Simulation summary

Formula	Symmetry	System	Method	Remark	Average volume per atom [Å³/atom]
orthorhombic SbNO₂F₆	Cmmm, no. 65	-	HSE06+D3	doubtful: two programs disagree under rev-vdW-DF2	14.2
PtInSi	P4/nmm	-0.75% uniaxial strain along [110]	r2SCAN	-	18.6
MoWAl10	P312	-	EAM (force field)	-	17.0
trigonal Cu₆Hf₂TaAs₆	P-31m, no. 162	(11-20) plane strained biaxially by -1.5%	PBEsol	-	16.2
monoclinic CuAgGa₂S₃Te	Cm, no. 8	-	MACE-MPA-0+D3(BJ) (machine-learned potential)	-	21.6
tetragonal Ca₇Bi₃O₂	I4/mmm, no. 139	(001) plane strained biaxially by +0.8%	HSEsol	-	24.7
tetragonal LuCuP₂	P4/nmm, no. 129	-	SevenNet-0 (machine-learned potential)	-	16.1
cubic LiTiPtGa	F-43m, no. 216	-	PBEsol	-	13.9